DFT-HSE06 run on ordered SnTe0.625S0.375 [Cm] (remark: doubtful: it includes the strain energy of another functional's geometry) finished: energy of mixing from SnS and SnTe in the Pnma structure = 26.50 meV/atom